Computed values

amorphous SiO2 with 4.1 OH per nm², band of the rock of CH3 bonded to O (mixed with the bend of OH bonded to Si; 7 modes per cell) at the reacting site before the step O-H* + O-Hf(OMe)3* → (O)2Hf(OMe)2* + MeOH (earlier: Hf(OMe)4 monomer binds at O-H and loses OMe as MeOH), 1.5 nm² cell; PBEsol (remark: not checked against measurements; one small patch, and a learned potential made the glass; rough, from few k-points); infrared intensity per cell, sum of the two in-plane polarizations: 70 km/mol